DD-r²SCAN predicts that a F-on-O substitution in ordered Hf0.5Zr0.5O2 in Pc, no. 7 (O position, neighbour shell 1 Hf + 2 Zr averaging 2.11 Å, spin moment 0 μB at q = +1, 1 μB at q = 0, metastable at q = +1) (remark: the carrier changes its orbital on the way; from an extrapolated curve; such barriers missed their lab check, and real ones can be far lower) has a ΔE_b for electron capture, q = +1 (classical, from potential energy curves along the configuration coordinate) of 0.01 eV and a nonradiative electron capture barrier in the Marcus approximation, charge state +1 before capture of 0.02 eV.
HISS gives a defect pair of a N-on-O substitution and a Ga vacancy defect in β-Ga2O3 in C2/m, no. 12 (CN(Ga site) = 4 O at 1.84 Å on average, CN(O site) = 3 Ga at 1.87 Å on average, total moment 1 μ_B in the -1 charge state and 0 μ_B in the -2 charge state, using the metastable structure of the -2 charge state) (remark: one charge is never the lowest (negative U); such barriers missed their lab check, and real ones can be far lower) a ΔE_b for electron capture, q = -1 (classical, from potential energy curves along the configuration coordinate) of 0.18 eV and a nonradiative electron capture barrier in the Marcus approximation, charge state -1 before capture of 0.16 eV.